According to r2SCAN+rVV10, TlLuMnSe3 (space group Cmcm) has a formation enthalpy of -1.31 eV/atom.